First-principles data

With rev-vdW-DF2, we obtain for SiH2F2 adsorbed on the Co/Si-terminated CoSi(100) surface (remark: some starts fell apart, so it may be short-lived) a change in zero-point energy upon adsorption of 0 eV, a net adsorbate charge (Bader partitioning of the electron density) of -0.11 e, a ΔΦ upon adsorption (1 adsorbate per 1.17 nm²) of 0.63 eV and a highest harmonic wavenumber of the adsorbate of 2068 cm^-1.
Calculations on the electron-attachment-induced cleavage of vapor-phase MnOF2 into neutral MnOF and the atomic fluorine anion with CCSD(T)//ωB97X-D3(BJ) (remark: not checked against measurements; some of this molecule's thresholds have a large triples correction; spin-contaminated) yield a thermochemical threshold at 0 K of 0.92 eV.
Calculations on the surface reaction CCHO(ads) + O(ads) → CCO(ads) + OH(ads) on Ru(10-11) with optB88-vdW//rev-vdW-DF2 (remark: the same calculation in rev-vdW-DF2 missed its lab check) yield a ΔE‡ from the separately adsorbed reactants of 1.60 eV.
Calculations on gaseous i-C4H10 (name: isobutane) with binary-encounter-Bethe (BEB) theory on Hartree-Fock orbitals with an ωB97M-V threshold (remark: not checked against measurements) yield a k_ion (Maxwellian electrons, kBT = 2 eV) of 1.2e-16 m³/s, a k_ion (Maxwellian electrons, kBT = 3 eV) of 1.4e-15 m³/s, a k_ion (Maxwellian electrons, kBT = 5 eV) of 1.1e-14 m³/s and a k_ion (Maxwellian electrons, kBT = 10 eV) of 6.9e-14 m³/s.
Calculations on HCOOH* → COOH* + H* on Mo(110) precovered with 5.3 Br/nm² (lateral cell area: 1.12 nm²) with r2SCAN+rVV10//rev-vdW-DF2 (remark: the same calculation in rev-vdW-DF2 missed its lab check on clean surfaces' barriers; the barrier may be too high, as the path starts above the reactants' lowest state; the layer rearranges into a higher form than its reference, and a lower one may exist) yield a transition-state destabilisation relative to the clean surface, both energies referenced to the gas (positive = less stable) of 0.69 eV.
Calculations on an O atom (bonded to 1 In, 1 Ga and 1 Zn; 2.97 Å from the defect) at an O vacancy holding one H (charge +1; as H on metal; the missing O was bonded to 2 Ga and 1 Zn; nearest metals Ga at 1.7 Å, Zn at 1.8 Å, Ga at 2.8 Å, Zn at 3.4 Å and Ga at 3.7 Å) in low-density a-InGaZnO4 (ρ = 5.24 g/cm³) with DFT (r2SCAN) (remark: such values missed their lab check; a learned potential made the glass; the structure isn't a minimum in HSE06; includes a lasting rearrangement of the glass) yield an oxygen-17 quadrupolar coupling C_Q of 6.28 MHz and a quadrupolar asymmetry parameter ηQ of 0.38.
With ωB97M-V/SMD//B3LYP-D4, we obtain for the second transition state for Si–O bond breaking in aqueous SiO2 etching by H2O with the aid of HF (cluster model SiF3-OSiH3) (3 further explicit waters, etchant at 1 mol/L, associative path; at this point: 2 H transfers) a Wiberg bond index of the Si–O bond to the leaving group of 0.67, a q_IAO(central Si) of 2.01 e and an intrinsic atomic orbital (IAO) charge of the departing oxygen of -1.02 e.
With r2SCAN+rVV10, we obtain for tetragonal HfO2:Y,Nb (P42/nmc, 12.5% Y and 12.5% Nb relative to all cations) (fully relaxed Hf24Y4Nb4O64 supercell, one special quasi-random structure) an ECN of Y of 7.8, an average first-shell bond length of Y of 2.313 Å, an ECN of Hf of 6.7, an average first-shell bond length of Hf of 2.140 Å, an ECN of Nb of 4.4 and an average first-shell bond length of Nb of 1.919 Å.
Calculations on an ordered alloy with Sn on 1 of 16 Si sites in Si (space group Fd-3m) (neutral Si15Sn cell of symmetry F-43m, in shear on (111) along [11-2], other stresses relaxed) with HSE06 on r2SCAN geometries (remark: not checked against measurements; earlier instabilities weren't tested) yield a theoretical shear strength estimated at the r2SCAN peak-stress strain of 8.45 GPa.
Calculations on the band of the O-H stretch of OH bonded to two Al (the higher in wavenumber of 2 such; 3 modes per cell) at the reacting site after the step O-H* + O-HfCl3* → (O)2HfCl2* + HCl (earlier: HfCl4 binds at O-H and loses Cl as HCl) on hydroxylated α-Al2O3(0001) surface with 15.3 bridging OH groups per nm² (A_cell = 1.4 nm²) with r2SCAN+rVV10 (remark: not checked against measurements; the product may have lower forms) yield a surface-normal component of the infrared intensity per cell of 44 km/mol.
With optB88-vdW//rev-vdW-DF2, we obtain for CH3N(C)CHCN(C)CH3* → CH3N(C)CHC* + CH3NC* on Co(0001) (remark: the same calculation in rev-vdW-DF2 missed its lab check) an ETS − EIS, with the adsorbed reactant as initial state of 0.69 eV.
With HSE06 on r2SCAN geometries, we obtain for an O atom (bonded to 2 Ga and 2 Zn at 1.84 to 2.44 Å) in amorphous In-Ga-Zn oxide (In:Ga:Zn = 1:1:2) (defect-free, quenched sample 5) (remark: such values missed their lab check; a learned potential made the glass) an oxygen-17 quadrupolar coupling C_Q of 3.14 MHz.